DFT results

According to HISS, a substitutional Ta impurity at the Mg site (Ta_{Mg}) in cubic dimagnesium germanide (1 in 32) (remark: doubtful: the moment doesn't fit the electron count, so bands are partly filled on this k-mesh) has a total spin moment m_s of the cell of 2.25 Bohr magnetons and a highest spin moment of any atom of 1.129 Bohr magnetons.

According to DFT (r2SCAN), the (11-20) surface of Zr3O (P6322) (11.2 Å film) has an average nearest-neighbor distance of 2.243 Å, a vertical distance between the film's topmost and bottommost nuclei of 9.898 Å and a minimum distance between any two atoms of 2.144 Å.

At the hybrid DFT (HSE06) level, PdSbF6 (Fm-3m) shows a calculated bandgap energy of 0.0 eV.

According to r2SCAN+rVV10, RuPt2Ni2Al5 (P4mm) has a formation energy from the elements of -0.8 eV atom⁻¹.

At the MACE-MPA-0 (machine-learned potential) level, a substitutional Ca impurity at the Ba site (Ca_{Ba}) in hexagonal potassium barium antimonide (KBaSb) (#194) (1 in 12) shows a substitution energy E_sub of 0.3 eV.

According to hybrid DFT (HSE06), the (11-20) facet of rhombohedral Pb3SSn2Te4 (#160) (4.4 Å film) has a calculated direct band gap of 1.718 eV.

At the hybrid DFT (HSE06) level, a substitutional Se impurity at the S site (Se_{S}) (site 1 of 2) in monoclinic B2Ba2CaS6 (#12) (1 in 18) (remark: doubtful: it includes the strain energy of another functional's geometry) shows a substitution energy E_sub of 0.4 eV.

According to DFT (PBEsol), a substitutional B impurity at the P site (B_{P}) (next to 2 Sc and 4 Zr) in tetragonal scandium zirconium phosphide (ScZrP2) (#123) (1 in 16) has a substitution energy E_sub of 2.0 eV.

According to DFT (PBEsol), orthorhombic CrMnO8Sb2 (#65) (remark: not the ground state; doubtful: the moment doesn't fit the electron count, so bands are partly filled on this k-mesh) has a mean density of states in a window of roughly ±0.4 eV centred on E_F of 0.245 states/eV per atom, a near-E_F spin polarization of 46.84 % and a highest spin moment of any atom of 3.113 Bohr magnetons.

According to HSE12, the (11-20) facet of trigonal europium aluminum germanide (EuAl2Ge2) (#164) (4.2 Å film) has an ionization potential (IP) of 4.4 eV.

At the DFT (PBEsol) level, the (100) surface of RhNi3 (I4/mmm) (7.1 Å film) shows a mean density of states in a window of roughly ±0.2 eV centred on E_F of 1.693 states/eV per atom, a near-E_F spin polarization of -53.73 % and a highest spin moment of any atom of 0.822 Bohr magnetons.

According to HSE06+D3, monoclinic bismuth diselenide (#12) has a calculated bandgap energy of 1.3 eV.

According to sX-LDA, triclinic Cu2Se2SiTe2Zn (#1) (remark: doubtful: it includes the strain energy of another functional's geometry) has an energy relative to the composition-weighted average of Cu2ZnSiTe4 and Cu2ZnSiSe4 in their P1 forms of 11.98 meV per atom.

At the hybrid DFT (HSE06) level, the (101) facet of tetragonal intermetallic Zr4NbGa3 (#140) (7.0 Å film) shows an electron work function of 3.7 eV.

At the hybrid DFT (HSE06) level, the (110) facet of tetragonal lithium aluminum ditelluride (#122) (20.2 Å film) shows an E_vac − E_CBM of 3.3 eV.

According to r2SCAN+rVV10, neutral antisite Se on the Mo sublattice (Se_{Mo}) (site 2 of 2) in monoclinic niobium tungsten molybdenum selenide (NbWMo2Se8) (#8) (24-atom cell, from the pure elements) has a ΔE_f of 5.1 eV.

At the rev-vdW-DF2 level, Ta2Nb5V5 (P2/m) shows a mean density of states in a window of roughly ±0.4 eV centred on E_F of 1.520 states/eV per atom.

According to BEEF-vdW, a substitutional Na impurity at the Nb site (Na_{Nb}) in rock-salt niobium(IV) carbide (#225) (1 in 16) has a substitution energy E_sub of 4.0 eV.

According to DFT (r2SCAN), Cs2AgBi (Cmcm) has an average volume per atom of 45 Å³/atom.

At the DFT (r2SCAN) level, the (110) facet of tetragonal intermetallic V3Cr2Ru (#123) (6.2 Å film) shows an electron work function of 4.8 eV.

At the PBEsol+DMFT level, monoclinic cobalt(II) pyrophosphate (#12) shows a highest long-lived on-site d-electron moment in the paramagnetic (PM) phase of 2.920 Bohr magnetons and a max. instantaneous d moment of 2.934 Bohr magnetons.

At the BEEF-vdW level, a substitutional Mn impurity at the Co site (Mn_{Co}) in tetragonal intermetallic Fe4CoAl5 (#123) (1 in 4) (remark: doubtful: it includes the strain energy of another functional's geometry) shows a substitution energy E_sub of 0.7 eV.

At the DFT (r2SCAN) level, a (100) film of intermetallic MgY4In3 (about 10 Å thick ({110} on the underlying cubic axes), with Hg for the outermost In) shows an electron work function of 3.6 eV.

At the PET-OMat-S (machine-learned potential) level, Cd substituting for Al in Al2C (P-3m1) (1 in 18) shows a substitution energy E_sub of 2.4 eV.